DFT results

crystal & case & theory & remark & ground-state Bader charge of C [e] & net Bader charge of the core-ionized carbon atom, core-hole charge included [e] & screening electrons gained by the adsorbate with the core hole (Bader count, which overstates charge transfer) & spread of the C 1s initial-state shifts across like atoms (highest minus lowest) [eV] \\
\hline
amorphous SiO2 with a surface OH density of 4.1 nm⁻² & C atom (in a molecule with no bond to the surface; bonded to 2 H, O and C; C-O 1.43 Å, C-C 1.51 Å; one of 2 alike) of intact adsorbed (3-aminopropyl)triethoxysilane, coverage = 0.69/nm2 & r2SCAN on r2SCAN+rVV10 geometries & one small patch, and a learned potential made the glass; the surface is metastable, as it has a lower form & 0.59 & -0.54 & 0.04 & 0.28 \\